Simulation summary

According to r2SCAN+U, HgTaO3 (R-3) has a formation energy of -2.3 eV per atom.
According to r2SCAN+U+rVV10, ZnFeCl4 (R-3m) (remark: the magnetic order is undecided) has a net magnetic moment of 0.7 μB per atom.
At the r2SCAN level, Co4MnSe4 (R3m) shows a volume of 20 Å³ per atom.
At the HSE06 level, Cs2Se (Fm-3m) shows a calculated band gap of 2.6 eV.
According to r2SCAN+U, MnCrGeO6 (P42nm) has a largest atomic moment of 2.59 μB, a magnetisation of 0.00 T and a lead of parallel spins over the best other order of -7 meV per magnetic atom.
According to r2SCAN, K3Mn10Ge2As5 (P4mm) has a largest atomic moment of 4.00 μB, a magnetisation of 0.00 T, a size of the spin polarisation at Fermi level of 0.0 % and a lead of parallel spins over the best other order of -299 meV per magnetic atom.
According to r2SCAN+U, MnSe2O5 (Fdd2) has a net magnetic moment of 0.0 μB per atom.
In experiments on YSi (Cmcm), the formation enthalpy is -135 kJ/mol (298 K). At the the RPA on formation and cohesion (on PBEsol's orbitals) level, CrB-type YSi (Cmcm) shows a formation energy by the RPA of -0.89 eV per atom and a cohesive energy by the RPA of 5.07 eV per atom.
Experimentally, VI3 (phase not stated) has a formation enthalpy of -280.33 kJ/mol (298 K). At the r2SCAN+rVV10 level, VI3 (Fddd) shows a formation energy of -0.7 eV per atom.
At the r2SCAN+D3 level, BaSr3SbI5 (Cm) shows a volume of 46 Å³ per atom.
At the HSE06+D3 level, cubic RbGeBr3 shows a formation energy of -1.2 eV per atom.
At the PBE level, CaPt (Pm-3m) shows a density of 9.16 g/cm³, a cohesive energy of 4.57 eV/atom and a states at Fermi level of 0.29 per eV per atom.
At the PBE level, Sr2Cu2S3 (R-3m) (ISPIN = 1) shows a calculated band gap of 1.2 eV.
At the r2SCAN level, YPd2Ge2 (I4/mmm) shows a formation energy of -0.8 eV per atom.
At the r2SCAN level, Cs2CaTe2 (Ibam) shows a net magnetic moment of 0.0 μB per atom.
According to r2SCAN+U, Ba2GdMoO6 (C2/m) has a volume of 15 Å³ per atom.
According to PBE linear response, mean field, CaYMnGe2 (Cmcm) (transition: Néel) has a mean-field Néel temperature by linear response of 660 K.
At the r2SCAN level, Ca4U2O9 (P-3c1) shows a calculated least direct gap of 1.89 eV.
According to r2SCAN, Cu3V2O8 (P21/c) has a net magnetic moment of 0.0 μB per atom.
At the HSEsol level, KSc2InTe4 (P2/m) shows a calculated band gap of 0.6 eV.
According to r2SCAN+rVV10, KCrCl3 (Pnma) has a volume of 23 Å³ per atom.
According to r2SCAN+U, FeCr2O7 (C2) has a volume of 14 Å³ per atom.
Experiment gives SiP2 (phase not stated) a band gap of 2.0 eV. At the PBE level, pyrite-type SiP2 (Pa-3) (no spin) shows a calculated band gap of 0.0 eV.
At the PBEsol level, LuBi(BO3)2 (Pc) shows a volume of 12 Å³ per atom.